Within rev-vdW-DF2//r2SCAN+rVV10, the etch step (*N)3SiF + HF(g) + H2O(g) → (*N)2SiF2 + *NH + H2O(g) (HF breaking the Si-N back bond, with H2O as the proton's relay) on NH$_2$/NH-terminated β-Si$_3$N$_4$(10-10) (4.5 NH$_2$/nm², 4.5 NH/nm²) (1.32 nm² supercell) (remark: not checked against measurements) is found to have an E$_{rxn}$ (non-interacting products minus non-interacting reactants) of -0.34 eV and a ΔE$_{rxn}$ (separated reactants → separated products, best site found) of -0.61 eV.
the reaction Al(iPr-amd)(CH3)* → Al(CH3)* + iPr-amd* on Al/Cu-terminated θ-CuAl2(101) (iPr-amd: N,N'-diisopropylacetamidinate) was studied in RPBE//rev-vdW-DF2 (remark: this method puts whole depositions too far uphill), where its reaction energy at infinite separation of the adsorbed species equals 0.31 eV.